First-principles data

RaPb(SO4)2 [#26] was studied in r²SCAN, where its electron density of states mass equals 1.3 m_e, its effective density of conduction states at 300 K equals 3.8e+19 per cm³, its distance to the next conduction band equals 0.63 eV, its hole mass equals 10 m_e, its hole density of states mass equals 16 m_e and its effective density of valence states at 300 K equals 1.6e+21 per cm³.
Ba8Hf3Sb4O24 [#139] was studied in r²SCAN, where its electron density of states mass equals 0.74 m_e, its effective density of conduction states at 300 K equals 1.6e+19 per cm³, its distance to the next conduction band equals 0.26 eV, its hole mass equals 3.0 m_e, its hole density of states mass equals 4.5 m_e and its effective density of valence states at 300 K equals 2.4e+20 per cm³.
Li3TlCl6 [#146] was studied in r²SCAN, where its electron density of states mass equals 1.2 m_e, its effective density of conduction states at 300 K equals 3.5e+19 per cm³, its distance to the next conduction band equals 4.52 eV, its hole mass equals 3.5 m_e, its hole density of states mass equals 8.8 m_e and its effective density of valence states at 300 K equals 6.6e+20 per cm³.
YZnInSe3 [#63] was studied in r2SCAN+rVV10, where its electron density of states mass equals 2.0 m_e, its effective density of conduction states at 300 K equals 7.3e+19 per cm³, its distance to the next conduction band equals 0.00 eV, its hole mass equals 0.81 m_e, its hole density of states mass equals 1.3 m_e and its effective density of valence states at 300 K equals 3.6e+19 per cm³.
Within r2SCAN+rVV10, C11H19Cl2NO3RuS2 [#2] is found to have an electron density of states mass of 6.7 m_e, an effective density of conduction states at 300 K of 4.3e+20 per cm³, a distance to the next conduction band of 0.06 eV, a hole mass of 26 m_e, a hole density of states mass of 15 m_e and an effective density of valence states at 300 K of 1.4e+21 per cm³.
Within r²SCAN, Hf2CoRhAs2 [#6] is found to have an electron density of states mass of 2.8 m_e, an effective density of conduction states at 300 K of 1.2e+20 per cm³, a distance to the next conduction band of 0.05 eV, a hole mass of 0.66 m_e, a hole density of states mass of 1.0 m_e and an effective density of valence states at 300 K of 2.5e+19 per cm³.
Rb3Cm(PO4)2 [#164] was studied in r²SCAN, where its electron density of states mass equals 23 m_e, its effective density of conduction states at 300 K equals 2.7e+21 per cm³, its distance to the next conduction band of its spin equals 0.21 eV, its hole mass equals 9.9 m_e, its hole density of states mass equals 6.9 m_e and its effective density of valence states at 300 K equals 4.5e+20 per cm³.
Within r2SCAN+rVV10, KBrCl3 [P1] is found to have an electron density of states mass of 7.2 m_e, an effective density of conduction states at 300 K of 4.9e+20 per cm³, a distance to the next conduction band of 0.09 eV, a hole mass of 4.2 m_e, a hole density of states mass of 9.3 m_e and an effective density of valence states at 300 K of 7.1e+20 per cm³.
Within r²SCAN, CsTlGeO4 [#11] is found to have an electron density of states mass of 0.46 m_e, an effective density of conduction states at 300 K of 7.9e+18 per cm³, a distance to the next conduction band of 1.86 eV, a hole mass of 3.1 m_e, a hole density of states mass of 6.1 m_e and an effective density of valence states at 300 K of 3.8e+20 per cm³.
Within r²SCAN, NaCoS2 [#164] is found to have an electron density of states mass of 3.3 m_e, an effective density of conduction states at 300 K of 1.5e+20 per cm³, a distance to the next conduction band of 0.31 eV, a hole mass of 3.3 m_e, a hole density of states mass of 11 m_e and an effective density of valence states at 300 K of 9e+20 per cm³.
Within r²SCAN, CuCmS2 [#14] is found to have an electron density of states mass of 0.73 m_e, an effective density of conduction states at 300 K of 1.6e+19 per cm³, a distance to the next conduction band of its spin of 0.40 eV, a hole mass of 0.74 m_e, a hole density of states mass of 1.0 m_e and an effective density of valence states at 300 K of 2.6e+19 per cm³.
Na6HgBr6Cl2 [Fm-3m] was studied in r2SCAN+rVV10, where its electron density of states mass equals 0.46 m_e, its effective density of conduction states at 300 K equals 7.8e+18 per cm³, its distance to the next conduction band equals 2.75 eV, its hole mass equals 2.0 m_e, its hole density of states mass equals 8.0 m_e and its effective density of valence states at 300 K equals 5.7e+20 per cm³.
NaLiSeO4 [I-4] was studied in r²SCAN, where its electron density of states mass equals 0.65 m_e, its effective density of conduction states at 300 K equals 1.3e+19 per cm³, its distance to the next conduction band equals 3.66 eV, its hole mass equals 17 m_e, its hole density of states mass equals 31 m_e and its effective density of valence states at 300 K equals 4.4e+21 per cm³.
Within r²SCAN, Ra2CrN3 [P-1] is found to have an electron density of states mass of 2.0 m_e, an effective density of conduction states at 300 K of 7e+19 per cm³, a distance to the next conduction band of 0.43 eV, a hole mass of 6.3 m_e, a hole density of states mass of 9.0 m_e and an effective density of valence states at 300 K of 6.8e+20 per cm³.
Within r2SCAN+rVV10, Si2NCl5 [#14] is found to have an electron density of states mass of 0.64 m_e, an effective density of conduction states at 300 K of 1.3e+19 per cm³, a distance to the next conduction band of 0.31 eV, a hole mass of 11 m_e, a hole density of states mass of 12 m_e and an effective density of valence states at 300 K of 1e+21 per cm³.
Within r²SCAN, lacunar spinel GaMo4S8 [#216] is found to have an electron density of states mass of 3.6 m_e, an effective density of conduction states at 300 K of 1.7e+20 per cm³, a distance to the next conduction band of its spin of 1.18 eV, a distance to the conduction bottom of the other spin of 1.03 eV, a hole mass of 5.1 m_e and a hole density of states mass of 5.7 m_e.